First-principles data

Within HSE06, Ba7H12At2 (space group #174) is found to have a theoretical Eg of 3.9 eV. Within r²SCAN+rVV10, MnBa4Sb4 (space group #137) is found to have a number of electrons in occupied 5p states per Sb atom of 4.6 and an occupied Sb 5p band center relative to the Fermi level of -1.14 eV. RuMoY (space group #74) was studied in r2SCAN, where its optical absorption per unit volume of a small spherical particle in water between 400 and 700 nm equals 11 μm²/μm³ and its optical absorption per unit volume of a small spherical particle in water between 700 and 1350 nm equals 3.7 μm²/μm³. Ni3P2O8 (space group #14) was studied in r²SCAN+U, where its energy above hull (E_hull) equals 42 meV/atom and its D_calc equals 4.29 g cm⁻³. Within r2SCAN, Cr3Si-type PtNb3 is found to have a bare conduction-electron plasma energy Ep of 2.81 eV, an energy of the lowest-lying plasmon of 13.95 eV, a plasmonic quality factor −ε1/ε2 at 633 nm of 0.13, a solar absorptance αs (opaque) of 32 %, a fraction of daylight transmitted by a 10-nm-thick film of 10 % and an interband ε2 averaged over 800–2500 nm of 69. Np2CaCl8 (space group #12) was studied in r²SCAN+rVV10 shifted to the HSE06 gap, where its photon energy at which the direct absorption coefficient reaches 1 μm⁻¹ equals 3.54 eV, its theoretical absorption onset relative to the band gap equals 0.05 eV, its photon energy at which the direct absorption coefficient reaches 10 μm⁻¹ equals 3.57 eV, its 589 nm absorption coefficient due to k-conserving transitions equals 0.00 per μm and its ideal solar conversion efficiency of a 0.5 micron thick PV cell without phonon-assisted absorption equals 1.1 %. Hg3Se2S (space group #36) was studied in HSE06, where its theoretical Eg equals 0.1 eV. Within r2SCAN, AlZrRu2 (space group #123) is found to have an average Ru Bader charge of -1.62 e, an average Zr Bader charge of 1.57 e and an average Al Bader charge of 1.66 e. Within r2SCAN, MoSi2-type FeAl2 (space group I4/mmm) is found to have a reflectance at a wavelength of 450 nm of 54 %, a reflectance at a wavelength of 550 nm of 54 %, a reflectance at a wavelength of 633 nm of 52 % and a reflectance at a wavelength of 650 nm of 52 %. Within r²SCAN+rVV10, the 121Sb Mössbauer spectrum of Tl3Cr2SbSe6 (space group C2/m) is found to have a Sb Mössbauer shift δ (w.r.t. InSb) of -7.02 mm/s, a Sb Mössbauer quadrupole coupling constant e²qQ of 0.73 mm/s, a principal EFG component Vzz at the Sb site of -1.67 ×10²¹ V/m² and an asymmetry parameter η of the Sb EFG tensor of 0.42. Within r2SCAN, ZnCu2F8 (space group #14) is found to have a Pugh's ductility index (B/G) of 2.14, a P-wave velocity VP of 4.08 km s⁻¹, a transverse sound velocity of 2.19 km s⁻¹, a mean sound velocity vm of 2.45 km s⁻¹, a Debye temperature of 319 K and a minimum lattice thermal conductivity κ_min of 0.90 W/mK. Within r²SCAN+rVV10, La6PSe3S2 (space group #12) is found to have a formation energy from the elements of -2.3 eV atom⁻¹. VAuO4 (space group #9) was studied in HSE06, where its theoretical Eg equals 3.0 eV. IrLa4 (space group #141) was studied in r2SCAN, where its total ms (with SOC) equals 0.78 μB per formula unit. Within r²SCAN+rVV10 shifted to the HSE06 gap, C9H10N2O (space group #2) is found to have a RI (long-wavelength limit) of 1.83, a clamped-ion dielectric permittivity ε(∞) of 3.35, a n(589 nm) of 1.89, a long-wavelength birefringence of 0.467, a birefringence (λ = 589 nm) of 0.550 and a reciprocal dispersive power of 16. SnTl2Rb2Br6 (space group #12) was studied in r²SCAN+rVV10, where its energy above hull (E_hull) equals 59 meV/atom, its cohesive energy equals 2.96 eV atom⁻¹, its D_calc equals 4.64 g cm⁻³ and its spin-orbit-corrected formation energy per atom equals -1.226 eV atom⁻¹. Within r²SCAN+rVV10, Zn2CuIrBa4 (space group #187) is found to have a shear modulus G of 5.9 GPa, a modulus of elasticity of 16.1 GPa, a ν of 0.36, a D_calc of 5.34 g cm⁻³, a bulk modulus of elasticity of 17.8 GPa and a universal anisotropy of 4.2. NpMnTlTe3 (space group #11) was studied in r²SCAN+rVV10, where its theoretical Eg equals 0.7 eV. Within r²SCAN+rVV10, Ba2Ca2Bi2O (space group I4/mmm) is found to have a number of electrons in occupied 2p states per O atom of 5.4 and an oxygen 2p band centre (filled states only, valence band top at zero) of -3.31 eV. CuPSe (space group #62) was studied in r2SCAN, where its number of electrons in occupied 3d states per Cu atom equals 9.7, its occupied Cu 3d band center relative to the Fermi level equals -2.75 eV, its number of electrons in occupied 3p states per P atom equals 3.3, its number of electrons in occupied 4p states per Se atom equals 4.6 and its occupied Se 4p band center relative to the Fermi level equals -4.05 eV. Within r²SCAN+rVV10, Bi2CoHo6 (space group #189) (remark: 4f moments left out) is found to have a slope of ln(magnetic moment) vs. ln(volume) of 0.83 and a bulk modulus of elasticity of 62.0 GPa. Within r2SCAN, Rb2PdH4 (space group P42/mnm) is found to have a bulk modulus B of 14 GPa. Ce6SbS12 (space group R-3) was studied in r²SCAN+rVV10, where its nearest-neighbour bond length d(Sb–S) equals 2.58 Å and its nearest-neighbour bond length d(Ce–S) equals 2.76 Å. Y3ScSn2 (space group Ibam) was studied in r2SCAN, where its DOS at EF equals 0.62 per eV per atom. ordered Mn3Ge0.5Si0.5 (space group #123) was studied in r2SCAN, where its local magnetic moment on Ge equals -0.07 Bohr magnetons and its local magnetic moment on Si equals 0.06 Bohr magnetons. Within r2SCAN, AuPtMg2 (space group #123) is found to have an average volume per atom of 16 Å³ per atom. Within r²SCAN+rVV10, Ga2MgSe4 (space group #111) is found to have an energy above hull (E_hull) of 17 meV/atom, a cohesive energy of 3.58 eV atom⁻¹ and a D_calc of 4.56 g cm⁻³. Pd2Ca2Ge (space group #43) was studied in r2SCAN, where its principal EFG component Vzz at the Ca site equals -2.66 ×10²¹ V/m², its asymmetry parameter η of the Ca EFG tensor equals 0.76, its absolute value of eQV_zz/h at the calcium nucleus equals 2.63 MHz, its position of the highest-frequency peak in the calcium NQR spectrum equals 0.529 MHz, its principal EFG component Vzz at the Ge site equals -3.06 ×10²¹ V/m² and its asymmetry parameter η of the Ge EFG tensor equals 0.71. The Mössbauer hyperfine parameters of 237Np in PuNp3K4S8 (space group #166) was studied in r²SCAN+rVV10, where its Np Mössbauer shift δ (w.r.t. NpAl2) equals 22 mm/s. Within r2SCAN, Nb6VRh (space group Pm-3) is found to have a nearest-neighbour Nb–Nb distance of 2.58 Å, a nearest-neighbour bond length d(Nb–Rh) of 2.89 Å and a nearest-neighbour bond length d(Nb–V) of 2.89 Å. CrSiF6 (space group #2) was studied in r²SCAN+U, where its average spin moment per Cr atom including induced moments equals 4 Bohr magnetons. Within r2SCAN, AlLiNa2As2 (space group #64) is found to have a number of electrons in occupied 3p states per Al atom of 2.0, a number of electrons in occupied 4s states per As atom of 1.6, an arsenic 4s band centre (filled states only, valence band top at zero) of -9.96 eV, a number of electrons in occupied 4p states per As atom of 4.4 and an arsenic 4p band centre (filled states only, valence band top at zero) of -1.77 eV.